1. HfI2 (P2_1/m): r²SCAN+rVV10 density 7.48 g/cm³, ΔE vs. competing phases 47 meV atom⁻¹, cohesive energy per atom 4.04 eV/atom
2. In2Mg3Li (P4/mmm): DFT-r2SCAN density 3.93 g/cm³, ΔE vs. competing phases 47 meV atom⁻¹, cohesive energy per atom 2.07 eV/atom, electronic density of states at the Fermi level N(EF) 0.36 per eV per atom
3. AlOs2Si (Fm-3m): DFT-r2SCAN density 13.99 g/cm³, cohesive energy per atom 6.56 eV/atom, electronic density of states at the Fermi level N(EF) 0.44 per eV per atom
4. Al20Ti36N21 (P3m1): DFT-r2SCAN density 4.29 g/cm³, ΔE vs. competing phases 23 meV atom⁻¹, cohesive energy per atom 5.74 eV/atom, electronic density of states at the Fermi level N(EF) 0.42 per eV per atom
5. Ge2HBr·2H2O (Cm): r²SCAN+rVV10 density 3.10 g/cm³, ΔE vs. competing phases 67 meV atom⁻¹, cohesive energy per atom 3.38 eV/atom
6. AlSb (F-43m): r²SCAN+rVV10 density 4.23 g/cm³, ΔE vs. competing phases -232 meV atom⁻¹, cohesive energy per atom 3.50 eV/atom; vs expt.: density = 4.25 g/cm³ (zincblende), cohesive energy = 160 kcal/mol
7. URh2O6 (P-31m): r²SCAN+rVV10 density 8.00 g/cm³, ΔE vs. competing phases 149 meV atom⁻¹, cohesive energy per atom 5.73 eV/atom
8. Pd3Cs2Si3 (C2): r²SCAN+rVV10 density 5.41 g/cm³, ΔE vs. competing phases 52 meV atom⁻¹, cohesive energy per atom 4.08 eV/atom, electronic density of states at the Fermi level N(EF) 0.15 per eV per atom